First-principles data

Crystal  Case  Functional  Remark  C_Q(⁶⁷Zn) [MHz]  Asymmetry parameter η of the electric field gradient tensor
amorphous Ga-Zn-O with Ga:Zn = 1:5  Zn atom (bonded to 5 O; 2.89 Å from the defect) at interstitial H (charge -1; as H on metal; nearest metals Zn at 1.6 Å, Zn at 1.7 Å, Zn at 2.7 Å, Zn at 2.9 Å and Zn at 3.0 Å)  DFT-r2SCAN  such values missed their lab check; a learned potential made the glass; usually not the lowest form at this charge; includes a lasting rearrangement of the glass; the sign means little, as η is near 1  -7.3  0.90